Calculations on the reaction Zn-O + H2O → Zn-OH + H-O of one molecule with one Zn-O bond in ZnSnO3 (amorphous) (at one 2.06 Å bond picked as typical, with the attacked Zn bonded to 5 O, and the leaving O to 2 Sn and 2 Zn at angles of 104°, 109° and 110° to the bond) with PBE0-D3(BJ) on r2SCAN+rVV10 geometries (remark: barely checked against measurements; a learned potential made the glass; other bonds change too; probably about 0.2 eV too low, to judge by coupled cluster on molecules; the search is unsure in glasses with a metal; the highest of 2 saddles; the H passes by way of another atom; a higher saddle may lie on the way) yield a ΔE‡ relative to the molecule's lowest minimum beside the bond of 0.38 eV. Calculations on an O atom (bonded to 3 In and 1 Ga at 1.86 to 2.44 Å) in amorphous In-Ga-Zn oxide (In:Ga:Zn = 4:1:1) (defect-free, quenched sample 7) with r2SCAN meta-GGA (remark: such values missed their lab check; a learned potential made the glass) yield an electric quadrupole coupling constant C_Q of the O-17 nucleus of -2.59 MHz and a η (EFG) of 0.87. Calculations on the band of the antisymmetric Mo-Cl stretch of Cl bonded to Mo (the higher in wavenumber of 2 such; one mode per cell) at the reacting site before the step O-MoCl4* + AlMe3 → O-MoMeCl3* + AlMe2Cl (earlier: MoCl5 binds at O-H and loses Cl as HCl) on α-cristobalite SiO2(101) with 4.9 single silanols per nm² (1.6 nm² cell) with rev-vdW-DF2 (remark: not checked against measurements) yield an infrared intensity per cell for polarization perpendicular to the surface of 0.3 km/mol. Calculations on near-interface B_C–H complex in the SiO2/4H-SiC(11-20) system (2.2 Å into the 4H-SiC from interface 1) with TASK (remark: one site in one model; one charge is only metastable; the same calculation in HSE06 missed its lab check) yield an ε(0/-1) − E_VBM, 4H-SiC of 3.08 eV. With r2SCAN-D4/SMD//B3LYP-D4, we obtain for the solution-phase Si-Si bond oxidation of Si(SiH3)F2-SiH3 (Si cluster model, oxidizer: H2O2, solvent: water) (6 further explicit waters, etchant at 1 mol/L, multistep oxidation) (remark: this method missed its lab check) a maximum Gibbs energy rise from the reactants or any minimum to a later transition state at 25 °C of 24.8 kJ/mol and a per-bond log10 TST rate (rate in s⁻¹) for 1 M etchant at T = 25 °C of 8.4. With r2SCAN meta-GGA, we obtain for a P interstitial (P_i) in tetragonal TiAlN2 (I4_1/amd) (P takes a site of N and pushes that atom out, under 1 bar each of PH3 and H2, if no compound forms) (remark: not checked against measurements; the small cell strains the interstitial, raising its energy) a common logarithm of the equilibrium P-to-host atom ratio in solid solution at 100 °C of -102.4, a common logarithm of the equilibrium P-to-host atom ratio in solid solution at 400 °C of -56.6 and a common logarithm of the equilibrium P-to-host atom ratio in solid solution at 800 °C of -35.2. Calculations on Zn/W co-substituted Pca2₁ ZrO2 (Zn on 6.25% of cation sites, W on 6.25% of cation sites) (stress-free, one quasi-random Zr28Zn2W2O64 cell, lowest unconstrained path found for polarization reversal in 32 formula units) with r2SCAN meta-GGA (remark: not checked against measurements) yield a ferroelectric switching barrier of 4.4 meV per formula unit. With r2SCAN meta-GGA, we obtain for Pt on Si's site next to Se on Si's site in diamond cubic Si (Fd-3m) (net spin 1 μB at charge +1 and 2 μB at charge 0) (remark: the spin is unsure) a generalised configuration coordinate offset ΔQ between the +1 and 0 charge states of 1.49 amu^½ Å and a maximum ionic displacement between the +1 and 0 charge states of 0.09 Å. Calculations on Al on Zr's site next to Ga on Zr's site in monoclinic ZrO2 (P21/c) (in its lowest form at each charge) with r2SCAN meta-GGA (remark: its two charges lie on unlike sites or axes; not checked against measurements) yield a transition level (0/2-) above E_v of 0.85 eV, a pressure coefficient of the (0/-2) transition level relative to the valence band maximum of 5 meV/GPa and a linear pressure coefficient of E_CBM − ε(0/-2) of -4 meV/GPa. Calculations on an unsupported 3-nm-thick nanosheet with (111) faces, made of cubic Co (cobalt) (Fm-3m) (15 atomic layers) with GGA-PBEsol yield a maximum atomic magnetic moment of 1.70 μB, a minimum local magnetic moment (negative if antiparallel to the largest) of 1.60 μB and a signed sum of atomic magnetic moments in the 15-atom cell of 24.26 μB. With r2SCAN+rVV10, we obtain for the reaction WCl5 → WCl4* + Cl* (dissociative adsorption) on bare α-Al2O3(0001) (1.37 nm² cell) (remark: includes a rearrangement of the surface) a ZPE contribution to the adsorption energy of the intact reactant of 0.04 eV. With LAK on r2SCAN geometries, we obtain for an O atom (bonded to 2 Ga and 1 Zn; 2.88 Å from the defect) at interstitial H (charge -1; as H on metal; nearest metals Ga at 1.6 Å, Ga at 2.7 Å, Zn at 2.8 Å, Zn at 3.0 Å and Ga at 3.0 Å) in amorphous GaZnO_x (Ga/Zn = 2/1) (remark: such values missed their lab check; a learned potential made the glass; usually not the lowest form at this charge; includes a lasting rearrangement of the glass) an electric quadrupole coupling constant C_Q of the O-17 nucleus of -3.26 MHz. Calculations on a free-standing 0.71 nm thick (001) film of Os2Al3 (I4/mmm) (5 atomic layers, both faces Al-terminated and cut 1.26 Å above the next Os layer, 300 K, current along [110]) with PBEsol on rescaled r2SCAN geometries (remark: not checked against measurements) yield a Sharvin conductance per unit width with E_F shifted by -0.2 eV of 7.03 G₀/nm, a Sharvin conductance per unit width with E_F shifted by -0.1 eV of 5.24 G₀/nm, a Sharvin conductance per unit width with E_F shifted by +0.1 eV of 4.05 G₀/nm and a Sharvin conductance per unit width with E_F shifted by +0.2 eV of 3.80 G₀/nm. Calculations on the aqueous cleavage of the Si-C bond of Si(OH)F2-CH2SiH3 (a cluster model of SiC or SiCO) by OH⁻ with N(CH3)4⁺ (3 further explicit waters, etchant at 1 mol/L, its parts already together, associative path) with r2SCAN-D4/SMD//B3LYP-D4 (remark: this method missed its lab check) yield a Gibbs free energy of the reactant complex relative to the separated reactants at 25 °C of -35.3 kJ/mol, a ΔG(separated reactants → TS1) for Si-O formation with 2 H transfers at 25 °C of 17.4 kJ/mol, a ΔG_IM relative to the sum of the isolated reactants (adduct intermediate, T = 25 °C) of -35.9 kJ/mol, a relative free energy of TS2 at 25 °C (Si-C cleavage and H transfer, separated reactants taken as zero) of 82.5 kJ/mol and a product-complex free energy at 25 °C, referenced to the free reactants of -132.8 kJ/mol. Calculations on one Ar atom in Y2O3 (amorphous) (at one cell's lowest site, centred 2.14 Å from the nearest atom of the undisturbed glass, closest contact Ar to Y 2.73 Å) with r2SCAN+rVV10 (remark: not checked against measurements; a learned potential made the glass; bonds of the glass change) yield an incorporation energy relative to the isolated gas species (negative if bound) of 1.24 eV and a zero-point vibrational energy (ZPVE) correction to the solution energy of 0.03 eV. With r2SCAN meta-GGA, we obtain for an O atom (bonded to 1 Ga and 2 Zn; 3.76 Å from the defect) at interstitial H (charge -1; as H on metal; nearest metals Zn at 1.7 Å, Ga at 1.8 Å, Zn at 3.1 Å, Zn at 3.2 Å and Ga at 3.2 Å) in amorphous GaZnO_x (Ga/Zn = 1/1) (remark: such values missed their lab check; a learned potential made the glass; usually not the lowest form at this charge) an electric quadrupole coupling constant C_Q of the O-17 nucleus of 4.14 MHz and a η (EFG) of 0.38. Calculations on C on Te's site beside a vacancy of Te in the same plane in free-standing monolayer 2H-MoTe2 with rev-vdW-DF2 (remark: not checked against measurements) yield a formation energy when neutral (from graphite and solid Te) of 4.70 eV. With r2SCAN on HSE06 geometries, we obtain for Ga-site Hg (Hg_Ga) in beta-gallium oxide (C2/m) (charge 0, spin 1/2, on the Ga site with 6 O at a mean 2.00 Å, about C1 symmetry) a spin population summed over all Ga atoms of 0.00 electrons, a spin population summed over all Hg atoms of 0.25 electrons and a spin population summed over all O atoms of 0.75 electrons. With BEEF-vdW + harmonic transition-state theory on rescaled rev-vdW-DF2 geometries and vibrations, we obtain for outward diffusion of F at the Al-terminated NiAl(100) surface (1.5 F atoms/nm², from its most stable site 2.15 to 4.3 Å deep to that up to 2.15 Å deep) (remark: not checked against measurements) a log10 k (k in s⁻¹) at 200 °C of 11.5, a log10 k (k in s⁻¹) at 300 °C of 11.7 and a log10 k (k in s⁻¹) at 400 °C of 11.9. Calculations on F diffusion along the Σ19 (116)[1-10] symmetric tilt grain boundary in bcc W with r2SCAN meta-GGA (remark: this method missed its lab check) yield a solute segregation energy from the preferred site in bulk tungsten (negative for binding) of -3.92 eV. With HSE06-D3(BJ)//r2SCAN+rVV10, we obtain for the ligand transfer O* + SOF2 → O-SOF* + F*, which hands F to a top Mg atom (originally bonded to 5 O) on clean (100) surface of MgO (1.41 nm² cell) (remark: not checked against measurements; a halogen has also taken the site of a surface O; its electronic state is in doubt; other bonds change too) an energy of reaction, separated reactants to product of -1.01 eV. Calculations on the reaction Ni(CH2CHCH2)2(g) + 2 SiH2I2(g) → NiSi(s) + SiI4(g) + 2 C2H4(g) + C2H2(g) + 2 H2(g) with ωB97M-V with measured sublimation enthalpies and rev-vdW-DF2's formation energy of the solid (remark: this method missed its lab check) yield a Δ_rH(298 K) of -0.20 eV. With transition-state theory with Eckart tunneling on ωB97M-V//ωB97X-D3(BJ), we obtain for the gas-phase proton-transfer reaction AlH(CH3)(NH2) + NH3 → AlH(NH2)2 + CH4 (remark: this method missed its lab check on rates) a log10 of the bimolecular rate constant in cm³/(molecule·s) at 100 °C (high-pressure limit) of -18.6, a log10 of the bimolecular rate constant in cm³/(molecule·s) at 200 °C (high-pressure limit) of -17.5, a log10 of the bimolecular rate constant in cm³/(molecule·s) at 300 °C (high-pressure limit) of -16.7 and a log10 of the bimolecular rate constant in cm³/(molecule·s) at 400 °C (high-pressure limit) of -16.1. With HSE06 hybrid DFT, we obtain for In on Hf's site in HfO2 (Pca21) (charge 0, spin 1/2, about C1 symmetry, nucleus: O with 1 In at 2.07 Å and 2 Hf at 2.08 to 2.14 Å, 2.91 Å from the atom with the most spin) (remark: a lower, rearranged state exists; the electron may be partly the host's own) a smallest-magnitude principal value of the ¹⁷O hyperfine tensor of 0.75 MHz, an intermediate-magnitude principal value of the ¹⁷O hyperfine tensor of 0.81 MHz, a ¹⁷O HFC principal value A_ii (greatest in magnitude) of -14.2 MHz and a core correction A_1c to the ¹⁷O Fermi-contact hyperfine coupling of 4.13 MHz. With LAK on r2SCAN geometries, we obtain for an O vacancy (charge +1; the missing O was bonded to 2 In and 2 Zn; nearest metals Zn at 2.1 Å, In at 2.1 Å, Zn at 2.2 Å, In at 2.3 Å and Ga at 3.7 Å) in amorphous 5:1:6 indium-gallium-zinc oxide (remark: not checked against measurements; a learned potential made the glass; the structure isn't a minimum in HSE06; it may ionize in a larger cell; this form is never the stable one in HSE06) a root-mean-square width of the entire electron spin resonance spectrum arising from indium, gallium and hydrogen hyperfine interactions of 265.9 mT, a second-moment width √M_2 of the full In, Ga and H ESR hyperfine envelope omitting the nucleus with the largest share of M_2 of 30.8 mT and a spin participation number divided by the number of atoms in the cell (N ≈ 160) of 0.061. With rev-vdW-DF2//r2SCAN+rVV10, we obtain for the reaction 1/2 F2(g) → F(surface) on F adsorbed on clean Ru(10-10), coverage 17.4 nm⁻² (0.92 nm² cell) (remark: r2SCAN+rVV10 missed its lab check; a rebuilt layer, which a real surface needn't reach; its electronic state is in doubt; r2SCAN+rVV10's magnetism here may be an artefact) an average reaction energy from zero to this coverage of -2.75 eV and an avg. reaction energy, initial coverage 13.1 nm⁻², final coverage as stated of -2.05 eV. With harmonic transition-state theory on optB88-vdW//rev-vdW-DF2, we obtain for the reaction N2H4* → 2 NH2* on Ir(211) precovered with 1.6 (MeCp) per nm² (1.82 nm² cell) (remark: the same calculation in rev-vdW-DF2 missed its lab check on clean surfaces' barriers) a log10 k_fwd (s⁻¹) at 200 °C of 12.4, a log10 k_fwd (s⁻¹) at 300 °C of 12.6, a log10 k_fwd (s⁻¹) at 400 °C of 12.7 and a log10 of the reverse rate constant in s⁻¹ at 300 °C, per site at unit coverages of -10.0. With HSE06 on r2SCAN geometries, we obtain for a Ga atom (bonded to 5 O; to 4 O without the defect; 2.50 Å from the defect) at an O vacancy (charge +2; the missing O was bonded to 2 In and 1 Ga; nearest metals In at 2.0 Å, Ga at 2.1 Å, Ga at 2.5 Å, In at 2.7 Å and Ga at 3.3 Å) in InGaZnO4 (amorphous, quench rate = 3 K/ps) (remark: such values missed their lab check; a learned potential made the glass; the sign means little, as η is near 1) a ⁷¹Ga quadrupolar coupling constant C_Q of 18.1 MHz. Calculations on a substrate-free brookite-type TiO2 film ((001) orientation, 6 cation layers) (indexed on a 9.2 × 5.4 × 5.1 Å cell, with 1 × (O replaced by 2 Cl) on each face per 50 Å² cell) with r2SCAN+rVV10 (remark: the same calculation in HSE06 missed its lab check; the k-mesh can miss a band edge) yield a mean bulk-based ionization potential (IP) of the top and bottom surfaces of 8.52 eV. Calculations on gaseous Ge(OEt)2 (name: diethoxogermanium) with G0W0@ωB97X-D3(BJ)//ωB97X-D3(BJ) yield an IE of occupied level 13, numbered from the top with degenerate levels merged of 17.5 eV. Calculations on the aqueous cleavage of the Si-Si bond of Si(OH)-Si at a corner of a ten-atom cage cut from silicon and capped with H, as on a (111) face (a cluster model of silicon) by water (helped by H3PO4) (3 further explicit waters, etchant at 1 mol/L, associative path) with r2SCAN-D4/SMD//B3LYP-D4 (remark: this method missed its lab check; the change with temperature is unreliable) yield a per-bond log10 TST rate (rate in s⁻¹) for 1 M etchant at T = 80 °C of -2.7 and a per-bond log10 TST rate (rate in s⁻¹) for 1 M etchant at T = 160 °C of -1.7. With ωB97M-V with measured sublimation enthalpies, we obtain for the reaction Rh(acac)3(g) + 69/2 O3(g) → Rh(s) + 15 CO2(g) + 69/2 O2(g) + 21/2 H2O(g) (acac: acetylacetonate) (remark: this method missed its lab check) a Δ_rH(298 K) of -139.97 eV.